Computed values

KSrAsO4·8H2O [No. 109]; DFT-r2SCAN; static dielectric constant: 5.0